| formula | space group | case | method | remark | average electron effective mass [m_0] |
|---|---|---|---|---|---|
| tetragonal AgZnAsO₄ | I4̄ | - | GGA-PBEsol | - | 0.33 |
| rhombohedral Mg₄HgS₅ | R3̄m | - | GGA-PBEsol | - | 0.37 |
| tetragonal GaAl₄Sb₅ | I4̄m2 | - | mTASK | - | 0.21 |
| Lu2TaNbO8 | P-1 | - | r²SCAN | - | 4.66 |
| NiSeO3 | Pnma | -4.5% biaxial strain in the (001) plane | r²SCAN | not the ground state; doubtful | 2.30 |
| orthorhombic ZnGeN2 | Pna21 | +0.75% uniaxial strain along [100] | mBJ | - | 0.25 |
| monoclinic Pb₂HgSe₂Cl₂ | C2/m | - | r²SCAN | - | 0.49 |
| tetragonal Na₄TeO₅ | I4 | +1% equibiaxial strain in (110) | r²SCAN | - | 0.50 |
| rhombohedral B₅SbAs₄ | R3m | - | r2SCAN-L | - | 0.31 |
| rhombohedral Rb₃SbF₆ | R3 | +1% equibiaxial strain in (0001) | GGA-PBEsol | - | 2.16 |
| monoclinic Ti₂P₂O₉ | P2₁/c | uniaxial strain ∥ [010]: +1.6% | GGA-PBEsol | doubtful | 4.57 |
| rhombohedral CsBiS₂ | R3m | - | TM | - | 0.24 |
| trigonal MgZnSe₂ | P3m1 | uniaxial strain ∥ [0001]: +3% | GGA-PBEsol | - | 0.13 |
| orthorhombic PbCO₃ | Pmmn | P = 8 GPa | r2SCAN+rVV10 | doubtful: two programs disagree under rev-vdW-DF2 | 1.23 |
| monoclinic Pb₃Zn₃S₂Se₄ | Cm | - | LDA | - | 0.43 |
| Cs2SH2Br4 | I4/mmm | - | r²SCAN | - | 0.61 |
| NaSr2Pb2B3N6 | Fmmm | - | HSE | - | 0.45 |
| rhombohedral In₆BSb₇ | R3 | - | HISS | - | 0.05 |
| α-quartz GeO₂ | - | uniaxial ε_[11̄00] = +1.5%, ε⊥ = 0 | GGA-PBEsol | - | 0.41 |
| orthorhombic HgGeSe | Pmn2₁ | - | r²SCAN | doubtful: it relaxed to a cell whose proportions differ from the given one's by over 8% | 0.26 |
| orthorhombic CSe₂ | Pbcn | P = 6 GPa | SG4 | - | 0.55 |
| tetragonal Al₂PSb | I4̄2d | uniaxial strain ∥ [100]: -1.6% | GLLB-SC | - | 0.34 |
| Sc2InGaO6 | R3 | R3 order with 67% unlike pairs | TPSS | - | 0.42 |
| triclinic C₁₈H₁₂N₄ | P1̄ | P = 1.5 GPa | r2SCAN+D3(BJ) | - | 0.85 |